Calculated properties

PET-OMat-S (machine-learned potential) run on monoclinic Pb4Sr3Ba (#8) finished: ΔEf = -0.56 eV/atom